Au (space group Fm-3m), free-standing 1.33 nm diameter [110] nanowire, 23 atoms per repeat, 300 K, current along the wire
functional: PBEsol on rescaled r2SCAN geometries
remark: not checked against measurements
ballistic conductance: 16.5 G₀
area-specific ballistic conductance G$_{bal}$/A: 0.945 ×10¹⁵ S/m²
ballistic conductance per unit area relative to bulk: 1.03
σ/σ$_{bulk}$ in the constant relaxation time approximation with τ = τ$_{bulk}$: 0.951

a-SiO$_{2}$ with a surface OH coverage of 4.1 per nm², reaction [C2H3O2]* + MoO2Br2 → Br* + [C2H3O2]MoO2Br at a full inhibitor layer of acetic acid (bound by AcOH + OH* → C2H3O2* + H2O; 3.4 per nm²), less one molecule per cell,, cell footprint 1.45 nm²
functional: HSE06-D3(BJ)//r2SCAN+rVV10
remark: not checked against measurements; one patch of a glass that a learned potential made; the slab has a lower form
transition-state level, with the zero of energy at the separated reactants: 0.96 eV
barrier height measured from the adsorbed state: 1.87 eV
ΔE$_{rxn}$ (separated reactants → adsorbed products): -0.39 eV
ΔE, separated reactants → separated products: 0.46 eV

monoclinic (P21/c) ZrO2 with Zn on 3.12% of the cation sites and compensating vacancies on 1.56% of the O sites, clamped to the polar phase's (001) plane at 0% biaxial strain, in its own lowest orientation, one quasi-random Zr31ZnO63 cell
functional: r2SCAN+rVV10
remark: not checked against measurements
shortest edge length of the pseudo-cubic unit cell: 5.058 Å
length of the middle pseudocubic axis: 5.264 Å
longest edge of the pseudocubic cell: 5.281 Å

clean Mo(110) surface, one impact of a neutral 25 eV Ar atom, normally incident, aimed 0.87 Å from a top-layer Mo atom and 0.84 Å from one 2.1 Å deep, substrate temperature 0 K, depths relative to the highest substrate atom, negative above it
functional: r2SCAN molecular dynamics
remark: one trajectory, not a mean
r(projectile–nearest atom) at t = 1.2 fs: 4.21 Å
r(projectile–nearest atom) at t = 7.1 fs: 3.58 Å
r(projectile–nearest atom) at t = 13 fs: 2.95 Å
r(projectile–nearest atom) at t = 19 fs: 2.34 Å
r(projectile–nearest atom) at t = 25.3 fs: 1.78 Å
r(projectile–nearest atom) at t = 30 fs: 1.60 Å

amorphous InGaZnO$_{4}$ generated with a cooling rate of 3 K/ps, H atom (of a hydroxyl; nearest O at 0.980 and 1.93 Å; its O has In at 2.11 Å (which has 6 O), In at 2.14 Å (6 O)) at interstitial H (charge +1; as a hydroxyl; nearest metals In at 2.6 Å, Zn at 2.6 Å, In at 2.6 Å, Ga at 2.7 Å and Zn at 2.9 Å)
functional: LAK on r2SCAN geometries
remark: such values missed their lab check, which had only other elements; a learned potential made the glass; includes a lasting rearrangement of the glass
²H quadrupolar coupling constant (C_Q): 0.247 MHz
electric field gradient asymmetry parameter: 0.11

one adsorbed ruthenium atom on the (0001) surface of Ru
functional: RPBE
remark: the same calculation in r2SCAN+rVV10 missed its lab check on metal adatoms; functionals disagree on its spin
adatom adsorption energy, E$_{ads}$ = E(slab+atom) − E(slab) − E(atom): -4.788 eV

AlH$_{2}$(CH$_{3}$) on the mixed aluminum/scandium-terminated Al$_{3}$Sc (111) surface
functional: rev-vdW-DF2
remark: some starts fell apart, so it may be short-lived
longest Al–H bond in the adsorbed species: 1.95 Å

the gas-phase dissociation HfF4(OH2) → HfF4 + H2O
functional: PBE0-D3(BJ)//ωB97X-D3(BJ)
remark: not checked against measurements
dissociation energy at 0 K: 0.68 eV

Al(CH$_{3}$)$_{2}$BrCl on Al-terminated Al$_{3}$Ta(110)
functional: optB88-vdW//rev-vdW-DF2
remark: the same calculation in rev-vdW-DF2 missed its lab check
ΔE$_{form}$, energy zero set by solid Al and HBr, CH$_{4}$, HCl and H$_{2}$ gases: -3.20 eV

amorphous indium gallium zinc oxide with an atomic ratio of In:Ga:Zn = 1:1:2, In atom (bonded to 5 O at 2.05 to 2.20 Å), quenched sample no. 5, free of defects
functional: HSE06 on r2SCAN geometries
remark: such values missed their lab check, which had only other elements; a learned potential made the glass
QCC C_Q for In-115: 411 MHz

vacancy-compensated Sc-doped Pca2₁ Hf$_{0.5}$Zr$_{0.5}$O$_{2}$, Sc on 6.25% of cation sites and vacancies on 1.56% of O sites, (001) layer strained biaxially by -1%, random alloy modelled by a single Hf$_{15}$Zr$_{15}$Sc$_{2}$O$_{63}$ SQS, no domain walls, long axis as 1 and polarization direction as 3, fluorite taken as the nonpolar reference
functional: r2SCAN
remark: not checked against measurements
C11: 401 GPa
C22: 400 GPa
C33: 410 GPa
C23: 140 GPa
C13: 123 GPa
C12: 168 GPa

an adlayer of atomic Mo on Si-terminated Mo3Si(110), 1.35 nm² cell
functional: rev-vdW-DF2
remark: not checked against measurements; lies above a mixture of thinner and denser layers in rev-vdW-DF2
mean energy of formation per adsorbate from Mo(s) at 3.0 per nm²: 0.81 eV
mean energy of formation per adsorbate from Mo(s) at 5.9 per nm²: 0.66 eV
mean energy of formation per adsorbate from Mo(s) at 8.9 per nm²: 0.65 eV
mean energy of formation per adsorbate from Mo(s) at 10.3 per nm²: 0.62 eV
mean energy of formation per adsorbate from Mo(s) at 11.8 per nm²: 0.58 eV
mean energy of formation per adsorbate from Mo(s) at 13.3 per nm²: 0.55 eV

gaseous GeF3(OH), name: trifluoro(hydroxy)germane
functional: binary-encounter-Bethe (BEB) theory on Hartree-Fock orbitals with an ωB97M-V threshold
remark: not checked against measurements
total ionization cross section at an incident electron energy of 15 eV: 0.0584 Å²
total ionization cross section at an incident electron energy of 20 eV: 0.571 Å²
total ionization cross section at an incident electron energy of 30 eV: 2.65 Å²
total ionization cross section at an incident electron energy of 50 eV: 5.02 Å²
total ionization cross section at an incident electron energy of 70 eV: 6.07 Å²
total ionization cross section at an incident electron energy of 100 eV: 6.58 Å²

gaseous Ru(CO)2⁺, cation of: dicarbonylruthenium
functional: ωB97M-V//ωB97X-D3(BJ)
ground-state spin multiplicity (2S + 1): 2

amorphous In-Ga oxide (In:Ga = 3:1), O atom (bonded to 2 In and 1 Ga at 1.80 to 2.10 Å), defect-free, quenched sample 2
functional: r2SCAN
remark: such values missed their lab check; a learned potential made the glass
¹⁷O quadrupolar coupling constant C_Q: 5.04 MHz
electric field gradient asymmetry parameter: 0.76

monoclinic ZrO2 (space group P21/c), Li on Zr's site, in its lowest form at each charge
functional: DD-r2SCAN
remark: a doubtful state; the supercell may bias an open shell's anisotropy; not checked against measurements
dE_f/dε for biaxial strain in the (001) plane, tension positive, q = 0: -18 meV/%
slope of defect formation energy vs. axial tensile strain, uniaxial stress in the [100] direction, q = 0: -81 meV/%

V_O near the SiO$_{2}$/Si(001) interface, 1.3 Å into the amorphous SiO2 from interface 1, total charge +1, reaction: Si-H-Si → Si-Si + H on a nearby anion
functional: HSE06 + transition-state theory with a kT/h prefactor
remark: one path at one site in one model; the products have a lower arrangement; not checked against measurements
log10 k$_{r}$ (s⁻¹, ZPE-corrected, T = 125 °C): -4.6
log10 k$_{r}$ (s⁻¹, ZPE-corrected, T = 400 °C): 2.8

β-Si$_{3}$N$_{4}$, defect pair of a Ti-for-Si substitution and H at an interstitial site, charge -2, spin 1/2, about Cs symmetry, nucleus: Si with 4 N at 1.63 to 1.76 Å, 3.02 Å from the atom with the most spin, mean of 2 alike
functional: DD-PBE0 on HSE06 geometries
remark: the isotropic part lacks core polarization
isotropic part of the ²⁹Si hyperfine tensor: -1.63 MHz
b(²⁹Si) (A∥ = a + 2b): 0.65 MHz

Si2N2O (space group Cmc21), C on N's site next to interstitial H, charge -1, spin 1/2, about C1 symmetry, nucleus: Si with 1 O at 1.64 Å, 3 N at 1.74 to 1.84 Å and 1 H at 1.80 Å, 1.8 Å from the atom with the most spin
functional: HSE06
remark: this charge is never the stable one; the isotropic part lacks core polarization
eigenvalue of A(²⁹Si) closest to zero: -53.2 MHz
²⁹Si hyperfine parameter A$_{2}$ (principal values ordered by magnitude): -53.7 MHz
²⁹Si HF tensor principal value A$_{ii}$ (largest in magnitude): -93.1 MHz

wurtzite ZnO alloyed with Be at 8.33% of the cation sites, (0001) monodomain film, in-plane biaxial strain +1%, a single quasi-random Zn$_{44}$Be$_{4}$O$_{48}$ configuration
functional: r2SCAN+rVV10
remark: this method missed its lab check
d$_{33}$,eff of a clamped film along the film normal: 6.66 pm/V

the reaction RhCp(CO)2* → Rh(CO)2* + (Cp)* on Rh(111) precovered with 1.9 (Cp) per nm², 1.57 nm² cell
functional: rev-vdW-DF2
remark: DFT didn't follow the whole path
Rh–C distance in the transition state, breaking bond: 2.60 Å
imaginary frequency of the transition state (magnitude, rigid slab): 77 cm^-1
net Bader charge of the adsorbate at the transition state: -0.74 e
ZPE(TS) − ZPE(reactant state): -0.09 eV

a-HfO$_{2}$ with a surface OH coverage of 6.7 per nm², reaction O-H* + HfCp2Me2 → O-Hf(C5H5)Me2* + CpH (HfCp2Me2 = bis(cyclopentadienyl)dimethylhafnium) at a full inhibitor layer of trimethoxy(propyl)silane (bound by Si(nPr)(OMe)3 + H* → SiC5H13O2* + CH4O; 2.5 per nm²), less one molecule per cell,, in-plane cell area 1.19 nm², pressure of the gas 10 Pa
functional: transition-state theory on ωB97M-V//r2SCAN+rVV10
remark: not checked against measurements; from a constrained structure, not a true saddle; one patch of a glass that a learned potential made; with estimated vibrations
log10 of the surface reaction rate constant relative to the adsorbed state, k in s⁻¹, T = 250 °C: -18.7

amorphous indium gallium zinc oxide with an atomic ratio of In:Ga:Zn = 1:3:6, Zn atom (neighbours O at 1.90, 1.92, 1.99 and 2.08 Å; nearest metal Ga at 2.72 Å; 4.28 Å from the defect) at an O vacancy (charge +1; the missing O was bonded to 2 Ga and 2 Zn; nearest metals Ga at 1.8 Å, Zn at 1.9 Å, Ga at 2.4 Å, Zn at 2.4 Å and Ga at 3.5 Å)
functional: HSE06 on r2SCAN geometries
remark: not checked against measurements; a learned potential made the glass; the isotropic part lacks core polarization; this form is never the stable one in HSE06
a$_{iso}$(⁶⁷Zn): 6.3 MHz
smallest-magnitude principal component of the zinc-67 hyperfine interaction: 5.8 MHz
⁶⁷Zn hyperfine coupling A$_{yy}$ (intermediate-magnitude principal value): 6.0 MHz
principal value of A(⁶⁷Zn) with the largest magnitude: 7.3 MHz

Ir(111), with a quarter layer of O in fcc hollows (2×2), C atom (bonded to 2 H and 2 C; one of 2 alike) of intact adsorbed (1,3-cyclohexadiene)(methylcyclopentadienyl)iridium, coverage 0.98 per nm²
functional: RPBE ΔSCF on r2SCAN+rVV10 geometries
remark: its lab check passed, but had no case like this; the hole is probably overscreened in this small cell
C 1s core-level binding energy (CLBE, Fermi-level reference, aligned to one measured peak): 284.54 eV

isolated Ag⁰–Os⁰ atom pair, energies in the center-of-mass system, collision at zero impact parameter, lowest state found
functional: scalar-relativistic LDA
remark: not checked against measurements
closest-approach distance at 300 eV: 0.967 Å
closest-approach distance at 1000 eV: 0.735 Å
closest-approach distance at 3000 eV: 0.542 Å

wurtzite AlN with Mg on 4.17% of the cation sites and Hf on 4.17% of the cation sites, stress-free, one quasi-random Al44Mg2Hf2N48 cell, single domain
functional: HSE06
remark: not checked against measurements
C11: 380 GPa
C12: 141 GPa
C13: 115 GPa
C33: 338 GPa
C44: 116 GPa

diamond (C), Al substitutional, μ$_{tot}$(q = 0) = 1 μB, μ$_{tot}$(q = -1) = 0 μB
functional: r2SCAN + one-dimensional multiphonon theory with HSE06 coupling
remark: the carrier changes its orbital on the way; from an extrapolated curve; other routes probably dominate; such values missed their lab check badly, and real capture can be far faster
σ$_{p}$(T = 300 K) for direct multiphonon capture of a hole at a defect of charge -1: 3.5e-15 cm²

HfO$_{2}$ (polar orthorhombic, No. 29) doped with Y and Ta on 6.25% and 6.25% of the cation sites respectively, fully relaxed, single Hf$_{28}$Y$_{2}$Ta$_{2}$O$_{64}$ SQS
functional: r2SCAN+rVV10
orientationally averaged static dielectric constant, clamped cell: 21.6
static dielectric constant along the long a axis at fixed strain: 19.3
static relative permittivity ε$_{r}$ along the b axis at constant strain: 23.6
ε$_{c}$ at fixed strain (static, polar axis): 22.0

the gas-phase dissociative ionization e⁻ + Zn(NHMe)2 → Zn(NHMe) + NHMe⁺ (rearranged) + 2 e⁻
functional: CCSD(T)//ωB97X-D3(BJ)
remark: not checked against measurements
E$_{th}$ (thermochemical, 0 K): 9.42 eV

single Co adatom on monolayer h-BN
functional: transition-state theory on rev-vdW-DF2 with r2SCAN+rVV10's prefactor
remark: the same calculation in r2SCAN+rVV10 missed its lab check on barriers; only a scale, as the barrier is under 3 kT
single-path hopping rate in the most favorable direction at 250 °C: 2.9e+11 s⁻¹
single-path hopping rate in the most favorable direction at 400 °C: 5.2e+11 s⁻¹

gas-phase Br⁺ formation via e⁻ + IBr → I + Br⁺ + 2e⁻
functional: r2SCAN-D4//ωB97X-D3(BJ)
remark: not checked against measurements
E$_{th}$ (thermochemical, 0 K): 13.60 eV

gaseous tBuCHO, name: 2,2-dimethylpropanal
functional: binary-encounter-Bethe (BEB) theory on Hartree-Fock orbitals with an ωB97M-V threshold
maximum total electron ionization cross section σ$_{max}$: 13.4 Å²